Simulation summary

alpha-TeO2 in P41212, Gd on Te's site / r2SCAN / unpaired electrons outside 4f shells (charge +2): 1 / unpaired electrons outside 4f shells (charge +1): 0.0 / unpaired electrons outside 4f shells (charge -1): 0.0
rutile germania, erbium on the germanium site / r2SCAN / unpaired electrons outside 4f shells (charge 0): 1 / unpaired electrons outside 4f shells (charge -1): 0.0